First-principles data

The reaction O-H* + O-AlCl2* → (O)2AlCl* + HCl (later ligand exchange; following O-H* + AlCl3 → O-AlCl2* + HCl; the grafted Al is bonded to one O and two OH of the surface) on hydroxylated α-Al2O3(0001) with 15.3 bridging OH/nm² (1.37 nm² supercell) was studied in r²SCAN+rVV10 (remark: this method missed its lab check on barriers; the saddle covers only part of the step), where its barrier height equals 0.53 eV, its reverse activation barrier measured from the adsorbed final state equals 0.14 eV and its overall energy barrier including desorption (largest rise from any state to a later one) equals 0.87 eV.
The reaction Ga(C2H5)3(g) + H* → Ga(C2H5)2* + C2H6(g) (exchange with a surface group; the molecule's C atom bonds to the surface group's H atom, and the rest of the molecule stays on the surface) at a surface P atom on H-covered InP(001)-2×2 (one H on each dimer, 1.39 nm² cell) was studied in r²SCAN+rVV10 (remark: not checked against measurements), where its activation barrier from the adsorbed state equals 0.92 eV, its ΔE_TS with reactants at infinite separation as reference equals -0.35 eV and its reverse activation barrier measured from the adsorbed final state equals 1.14 eV.
The reaction O-Zr(C5H5)(NMe2)2* → O-Zr(C5H5)(NMeCH2)* + HNMe2 (hydrogen transfer between ligands; following O-H* + ZrCp(NMe2)3 → O-Zr(C5H5)(NMe2)2* + HNMe2; the grafted Zr is bonded to one O of the surface) on alpha-cristobalite SiO2 (101) surface, single silanol coverage 4.9 /nm² (1.63 nm² supercell) was studied in HSE06-D3(BJ)//r²SCAN+rVV10 (remark: not checked against measurements), where its barrier height equals 1.48 eV and its reverse activation barrier measured from the adsorbed final state equals 0.88 eV.
The reaction Cl* + H* → HCl(g) (recombinative desorption) at two neighbouring rebonded atoms at a step's foot (Si-Cl and Ge-H) on otherwise Cl-terminated Si(001)-(2×1) with rebonded SB steps (4.73 nm² supercell) was studied in RPBE//r²SCAN+rVV10 (remark: r2SCAN+rVV10 missed its lab check on barriers; the saddle may be that of another motion), where its barrier height equals 2.09 eV, its reverse activation barrier measured from the adsorbed final state equals 0.05 eV and its overall energy barrier including desorption (largest rise from any state to a later one) equals 2.31 eV.
Within HSE06-D3(BJ)//r²SCAN+rVV10 with a CCSD(T) cluster correction, the etch step (*Si)3SiBr + HF(g) → (*Si)3SiF + HBr(g) (HF replacing Br) on slab of Si(111) whose top-layer atoms are each capped with one Br (cell area 1.15 nm²) (remark: r2SCAN+rVV10 missed its lab check on barriers; a higher saddle may lie on the way) is found to have an energy barrier from the adsorbed reactants to the transition state of 2.04 eV, a saddle-point energy relative to the separated-reactant asymptote of 1.89 eV and an E(TS) − E(adsorbed products) of 2.23 eV.
Within HSE06-D3(BJ)//r²SCAN+rVV10, the reaction Hf(NEtMe)4 → HfC12H32N4(H)* (in which the surface's O-H bond parts, with what it took from the surface in brackets; Hf(NEtMe)4 = tetrakis(ethylmethylamido)hafnium) at a full inhibitor layer of acetylacetone (enol) (bound by Hacac + OH* → C5H7O2* + H2O; 3.3 per nm²), less one molecule per cell, on amorphous HfO2 surface with an OH density of 6.7 nm⁻² (surface cell area 1.19 nm²) (remark: not checked against measurements; crowded by its periodic images; one patch of a glass that a learned potential made) is found to have an E_a from the adsorbed state of 1.19 eV.
Within RPBE//r²SCAN+rVV10, the reaction O-H* + SnI4 → O-SnI3* + HI (first ligand exchange) on hydroxylated rutile SnO2(110) with 4.7 terminal OH and 4.7 bridging OH per nm² (1.29 nm² supercell) (remark: r2SCAN+rVV10 missed its lab check on barriers; a higher saddle may lie on the way; no saddle was found; other bonds change too; sensitive to the slab's thickness) is found to have an activation barrier from the adsorbed state of 1.46 eV.
Within HSE06-D3(BJ)//r²SCAN+rVV10, the reaction N2H4(g) → N2H3* + H* (dissociative adsorption; N2H3 goes to the Al atom and H to the N atom) at two bonded surface atoms (bare Al and bare N) on AlN(10-10) clean surface (1.23 nm² supercell) (remark: r2SCAN+rVV10 missed its lab check on barriers) is found to have an activation barrier from the adsorbed state of 0.50 eV, a ΔE_TS with reactants at infinite separation as reference of -2.19 eV and an activation energy of the reverse reaction of 1.54 eV.
The reaction MoO2Cl2 → MoO2Cl* + Cl* at a full inhibitor layer of ethanethiol (bound by EtSH → C2H5S* + ½ H2; 5.0 per nm²), less one molecule per cell, on bare TiN(100) (1.78 nm² cell) was studied in optB88-vdW//r²SCAN+rVV10 (remark: not checked against measurements; from a constrained structure, not a true saddle; its electronic state is in doubt; the inhibitors move aside, over an unknown barrier), where its E_a from the adsorbed state equals 0.76 eV.
The reaction Si-N + H2O → Si-OH + H-N of one molecule with one Si-N bond in Hf2Si2O5N2 (amorphous) (one representative 1.69 Å bond, attacked Si coordinated by 2 O and 2 N, leaving N by 3 Si at 120° and 151° to that bond) was studied in rev-vdW-DF2 on r²SCAN+rVV10 geometries (remark: barely checked against measurements; a learned potential made the glass; other bonds change too; probably about 0.2 eV too low, to judge by coupled cluster on molecules; the search is unsure in glasses with a metal; includes the molecule's move from another atom, where it may react more easily; the attacked bond doesn't fully break), where its ΔE‡ relative to the molecule's lowest minimum beside the bond equals 2.81 eV.
The reaction C5HF6O2* + H2O → Hhfac + OH* at a full inhibitor layer of hexafluoroacetylacetone (enol) (bound by Hhfac + NH2* → C5HO2F6* + NH3; 1.7 per nm²) on amorphous Si3N4 with 4.3 NH2 and 4.3 NH per 100 Å² of surface (surface cell area 1.16 nm²) was studied in rev-vdW-DF2//r²SCAN+rVV10 (remark: r2SCAN+rVV10 missed its lab check on layers' densities and losses; its edge-sharing tetrahedra may be unusually reactive; one patch of a glass that a learned potential made; the slab has a lower form), where its E_a from the adsorbed state equals 1.06 eV, its ΔE‡ relative to the separated reactants equals 0.77 eV, its reaction energy with the products still adsorbed, referenced to the separated reactants equals -0.64 eV, its reaction energy between isolated reactants and isolated products equals 0.11 eV and its energy required to desorb the gaseous product equals 0.75 eV.
Within r²SCAN+rVV10, the etch step (*Ge)2(*GeCl)GeCl + HCl(g) → (*Ge)(*GeCl)GeCl2 + *GeH (HCl breaking the Ge-Ge back bond) on Ge(100)-(2×1), with one Cl on each dimer atom (1.28 nm² cell) (remark: this method missed its lab check on barriers) is found to have an intrinsic activation energy (relative to the adsorbed reactant) of 1.57 eV, a saddle-point energy relative to the separated reactants of 1.41 eV, an activation energy of the reverse reaction of 1.08 eV and an overall barrier height, max(E_j − E_i) for state j after state i of 1.57 eV.